DFT results

hybrid DFT (HSE06) gives the N-H pair (N(O)–H(i)) in hexagonal lanthanum oxide (P-3m1) (charge +1, spin 1/2, on the O site with 6 La at a mean 2.73 Å, about C1 symmetry, nucleus: La with 6 O at 2.31 to 2.79 Å and 1 N at 2.80 Å, 2.8 Å from the atom with the most spin) (remark: this charge is never the stable one; the isotropic part lacks core polarization) an isotropic ¹³⁹La hyperfine coupling a of 6.49 MHz and an axial ¹³⁹La hyperfine coupling b (A∥ = a + 2b) of 12.8 MHz. r²SCAN on HSE06 geometries gives La on Al's site next to Zn on Al's site in alpha-Al2O3 (R-3c) (charge 0, spin 1/2, about C1 symmetry, nucleus: La with 10 O at 2.14 to 3.00 Å, part of the defect, 4.12 Å from the atom with the most spin) (remark: the isotropic part lacks core polarization) an isotropic ¹³⁹La hyperfine coupling a of 58.3 MHz and an axial ¹³⁹La hyperfine coupling b (A∥ = a + 2b) of 51.5 MHz. hybrid DFT (HSE06) predicts that La on Hf's site next to Ta on Hf's site in monoclinic HfO2 (P21/c) (charge -1, spin 1/2, about C1 symmetry, nucleus: La with 7 O at 2.25 to 2.45 Å, part of the defect, 3.35 Å from the atom with the most spin) (remark: hardly checked against measurements for such a metal; the isotropic part lacks core polarization) has an isotropic ¹³⁹La hyperfine coupling a of 0.59 MHz and an axial ¹³⁹La hyperfine coupling b (A∥ = a + 2b) of 0.49 MHz. r²SCAN on HSE06 geometries gives the La-vacancy pair (La(Zr)–V(O)) in zircon (ZrSiO4) (charge 0, spin 1/2, about Cs symmetry, nucleus: La with 7 O at 2.31 to 2.45 Å, part of the defect, 3.62 Å from the atom with the most spin) (remark: this charge is never the stable one; the isotropic part lacks core polarization) an isotropic ¹³⁹La hyperfine coupling a of 120 MHz and an axial ¹³⁹La hyperfine coupling b (A∥ = a + 2b) of 28.0 MHz.